Crystal & System & Theory & Remark & Stable charge with the Fermi level at the VBM of 4H-SiC [e] & Stable charge with the Fermi level at the CBM of 4H-SiC [e] \\
\hline
O interstitial near the SiO2/4H-SiC(11-20) interface & 1.4 Å into the 4H-SiC from interface 1, bonded to 2 Si at charge +2, bonded to 3 Si at charge -2 & r2SCAN & one site in one model; shallow levels aren't counted; includes a wider rearrangement of the stack; its rebonding leaves an atom further out short of a bond; the defect moves or rebonds away from this site & 1 & 0.00 \\